HSE06 hybrid DFT predicts that substitutional Co on the Al site (site 3 of 3) in orthorhombic TiAl2 [Cmmm, orthorhombic] (1 in every 24 substituted) has a substitution energy E_sub of 1.3 eV.
GGA-PBEsol predicts that LaAu2GaSn [P4/nmm] has a formation energy from the elements of -0.7 eV/atom.
PET-OMat-S (machine-learned potential) predicts that rhombohedral Hf2Se3 [R-3, rhombohedral] has a formation energy from the elements of -1.3 eV/atom.
GAM predicts that substitutional Zn on the Cr site in monoclinic Cr2Si2O7 [C2/m, monoclinic] (1 in every 6 substituted) (remark: not the ground state) has a cell spin magnetic moment of 14 Bohr magnetons and a largest on-site spin moment of 2.951 Bohr magnetons.
HSE06 hybrid DFT gives an orthorhombic ordered FrBr0.8I0.2(100) slab [Immm, orthorhombic] (7.9 Å thin film) a conduction band minimum below the vacuum level of 1.7 eV.
DFT-LDA predicts that monoclinic TlHClBr [Cm, monoclinic] (remark: doubtful: it includes the strain energy of another functional's geometry) has a formation energy from the elements of -0.8 eV/atom.
HSE06 hybrid DFT gives a monoclinic Pd2Au3Sn2(110) slab [C2/m, monoclinic] (9.8 Å thin film) a calculated band gap of 0.0 eV.
GGA-PBEsol gives PdNi3GeSi [P3m1] a formation energy from the elements of -0.5 eV/atom.
r2SCAN meta-GGA gives a rhombohedral BaPtGa2(11-20) slab [R-3m, rhombohedral] (6.4 Å thin film) a calculated band gap of 0.0 eV.
BEEF-vdW gives substitutional In on the Si site in orthorhombic ordered MgGe0.5Si0.5N2 [Pmn2_1, orthorhombic] (1 in every 4 substituted) a substitution energy E_sub of 5.1 eV.
rev-vdW-DF2 predicts that a monoclinic Pd4AuSn(100) slab [C2/m, monoclinic] (16.7 Å thin film) (remark: doubtful: it includes the strain energy of another functional's geometry) has an E_surf of 1.7 J/m^2.
SevenNet-l3i5 (machine-learned potential) gives a neutral Si antisite on the Rh site (5-fold site) in hexagonal SrRh6Ge3Si [P-6m2, hexagonal] (33-atom supercell, elemental reference states) a formation energy of 0.8 eV.